Calculated properties

With DD-r2SCANH, we obtain for Na3In3Se2S4 [C2/m] a theoretical bandgap energy of 3.16 eV.